* Mo2S3Se (#8): rev-vdW-DF2 formation energy -0.95 eV/atom
* ScGaO3 (C2/m), (100) surface, 12.5 Å film: PBE ionization potential 6.52 eV
* NbZr2C2N (#164): r²SCAN+SOC (remark: doubtful: it includes the strain energy of another functional's geometry) formation energy -1.28 eV/atom
* zirconium tin platinum sulfide Zr2SnPtS8 (#12), atomically thin sheet, number of layers: 2: LDA (remark: doubtful) electron effective mass 0.59 m_e
* WSTe (Cm), sheet, 2 layers: PBE+D3(BJ) (remark: doubtful) electron affinity 4.19 eV
* Cd2As2O7, (110)-cut slab, ≈11 Å thick, O → Se substitution at the outermost O sites: PBEsol ionization potential 6.35 eV
* Y3Au3Se5S (#146): PBE volume 27.3 Å³/atom
* Au-In-Ga compound Au3In2Ga4 (#164): PBEsol lattice constant a 4.431 Å, lattice constant c 10.78 Å, density 9.959 g/cm³, mean distance to the nearest neighbour 2.656 Å, shortest distance between two atoms 2.618 Å